| Crystal | Space group | Theory | Remark | Mixing enthalpy with respect to Pm-3m SnPb₃Se₄ and Pm-3m SnGe₃Se₄ [meV atom⁻¹] |
|---|---|---|---|---|
| Ge₂PbSe₄Sn | P4/mmm | HSE03 | doubtful: it includes the strain energy of another functional's geometry | 38.26 |